Simulation summary

Ba2Pt6SiP in R-3m / r2SCAN / ρλ along the worst axis 50.0 ×10⁻¹⁶ Ω m²
Pd5PtAu2 in Pbam / r2SCAN / ρλ along the worst axis 9.16 ×10⁻¹⁶ Ω m²
Sr5Ag2Sn in I4/mcm / r2SCAN / ρλ along the worst axis 52.5 ×10⁻¹⁶ Ω m²
Al₅Ag₆ in Cm, no. 8 / r2SCAN / ρλ along the worst axis 17.9 ×10⁻¹⁶ Ω m²